ωB97M-V//ωB97X-D3(BJ) run on gas-phase ion-pair formation e⁻ + VO(OMe) → VO⁺ + OCH3⁻ + e⁻ (remark: not checked against measurements) finished: thermodynamic threshold (T = 0 K) = 9.75 eV
ωB97M-V//ωB97X-D3(BJ) run on gas-phase dissociative ionization e⁻ + LaCl2(OiPr) → LaCl2⁺ + OiPr + 2 e⁻ (remark: not checked against measurements) finished: thermodynamic threshold (T = 0 K) = 10.97 eV
B2GP-PLYP-D3(BJ)//ωB97X-D3(BJ) run on gas-phase dissociative ionization e⁻ + Pt(MeCp)Me → PtMe + MeCp⁺ + 2 e⁻ (remark: not checked against measurements; a ground state's spin is unsure) finished: thermodynamic threshold (T = 0 K) = 10.61 eV
ωB97M-V//ωB97X-D3(BJ) run on gas-phase dissociative ionization e⁻ + WO2(NMe2) → WO2 + NMe2⁺ + 2 e⁻ (remark: not checked against measurements; spin-contaminated; a ground state's spin is unsure; the ion is taken intact, though it has a lower isomer) finished: thermodynamic threshold (T = 0 K) = 13.13 eV
ωB97M-V//ωB97X-D3(BJ) run on the gas-phase dissociative electron attachment e⁻ + Si(allyl)(OMe)3 → Si(allyl)(OMe)2 + OCH3⁻ (remark: not checked against measurements) finished: thermodynamic threshold (T = 0 K) = 3.56 eV
r²SCAN-D4//ωB97X-D3(BJ) run on the gas-phase dissociative ionization e⁻ + SiH2FBr → SiH2Br + F⁺ + 2 e⁻ (remark: not checked against measurements) finished: thermodynamic threshold (T = 0 K) = 23.87 eV
r²SCAN-D4//ωB97X-D3(BJ) run on gas-phase dissociative electron attachment e⁻ + BF3(OMe2) → BF3⁻ + Me2O (remark: not checked against measurements) finished: thermodynamic threshold (T = 0 K) = 0.99 eV
B2GP-PLYP-D3(BJ)//ωB97X-D3(BJ) run on gas-phase dissociative ionization e⁻ + ZrF4(NMe3) → ZrF4 + NMe3⁺ + 2 e⁻ (remark: not checked against measurements) finished: thermodynamic threshold (T = 0 K) = 8.95 eV
PBE0-D3(BJ)//ωB97X-D3(BJ) run on the gas-phase dissociative electron attachment e⁻ + GeF(OH)3 → Ge(OH)3⁻ + F (remark: not checked against measurements) finished: thermodynamic threshold (T = 0 K) = 2.92 eV
PBE0-D3(BJ)//ωB97X-D3(BJ) run on the gas-phase dissociative electron attachment e⁻ + WH2Cl3 → WH2Cl2⁻ + Cl (remark: not checked against measurements; a structure keeps a stray imaginary mode) finished: thermodynamic threshold (T = 0 K) = 1.85 eV
B2GP-PLYP-D3(BJ)//ωB97X-D3(BJ) run on gas-phase ion-pair formation e⁻ + GaH2(NMe2) → GaH2⁺ + NMe2⁻ + e⁻ (remark: not checked against measurements) finished: thermodynamic threshold (T = 0 K) = 10.01 eV
r²SCAN-D4//ωB97X-D3(BJ) run on gas-phase ion-pair formation e⁻ + GaH2Et → GaH2⁻ + C2H5⁺ + e⁻ (remark: not checked against measurements) finished: thermodynamic threshold (T = 0 K) = 9.93 eV
PBE0-D3(BJ)//ωB97X-D3(BJ) run on gas-phase dissociative electron attachment e⁻ + dmbd → CH3C(CH2)CCH2 + CH3⁻, parent molecule: 2,3-dimethyl-1,3-butadiene (remark: not checked against measurements) finished: thermodynamic threshold (T = 0 K) = 3.78 eV
PBE0-D3(BJ)//ωB97X-D3(BJ) run on gas-phase dissociative electron attachment e⁻ + Fe(CO)3(NCMe) → Fe(CO)2(NCMe)⁻ + CO, NCMe: acetonitrile (remark: not checked against measurements; the double hybrid and the other functionals disagree) finished: thermodynamic threshold (T = 0 K) = 0.60 eV
B2GP-PLYP-D3(BJ)//ωB97X-D3(BJ) run on gas-phase dissociative ionization e⁻ + WCp2H → WCpH⁺ + Cp + 2 e⁻ (remark: not checked against measurements) finished: thermodynamic threshold (T = 0 K) = 11.98 eV
B2GP-PLYP-D3(BJ)//ωB97X-D3(BJ) run on dissociative ionization of gaseous ZnFCl into ZnCl + F⁺ + 2 e⁻ by electron impact (remark: not checked against measurements) finished: thermodynamic threshold (T = 0 K) = 22.48 eV
PBE0-D3(BJ)//ωB97X-D3(BJ) run on electron-impact cracking of Mo(CO)5(N2) gas to Mo(CO)4(N2)⁺ + CO + 2e⁻ (remark: not checked against measurements) finished: thermodynamic threshold (T = 0 K) = 9.80 eV
PBE0-D3(BJ)//ωB97X-D3(BJ) run on gas-phase dissociative ionization e⁻ + MnMe(CO)4 → Mn(CO)4⁺ + CH3 + 2 e⁻ (remark: not checked against measurements; a ground state's spin is unsure) finished: thermodynamic threshold (T = 0 K) = 9.12 eV
B2GP-PLYP-D3(BJ)//ωB97X-D3(BJ) run on the gas-phase ion-pair formation e⁻ + PtF4 → PtF3⁺ + F⁻ + e⁻ (remark: not checked against measurements; a ground state's spin is unsure) finished: thermodynamic threshold (T = 0 K) = 11.18 eV
CCSD(T)//ωB97X-D3(BJ) run on dissociative ionization of gaseous RhClBr into RhCl + Br⁺ + 2 e⁻ by electron impact (remark: not checked against measurements) finished: thermodynamic threshold (T = 0 K) = 14.31 eV
B2GP-PLYP-D3(BJ)//ωB97X-D3(BJ) run on gas-phase ion-pair formation e⁻ + Mo(vinyl)F5 → MoF5⁻ + C2H3⁺ + e⁻ (remark: not checked against measurements) finished: thermodynamic threshold (T = 0 K) = 6.81 eV
PBE0-D3(BJ)//ωB97X-D3(BJ) run on reaction MoF5(SH)(g) + e⁻ → MoF4(SH)(g) + F⁻(g) (remark: not checked against measurements) finished: thermodynamic threshold (T = 0 K) = -0.29 eV
ωB97M-V//ωB97X-D3(BJ) run on gas-phase dissociative electron attachment e⁻ + GaPhCl2 → GaCl2⁻ + Ph (remark: not checked against measurements) finished: thermodynamic threshold (T = 0 K) = 0.56 eV
CCSD(T)//ωB97X-D3(BJ) run on gas-phase dissociative electron attachment e⁻ + SiMe2(NEt2) → SiMe2⁻ + NEt2 (remark: not checked against measurements) finished: thermodynamic threshold (T = 0 K) = 2.45 eV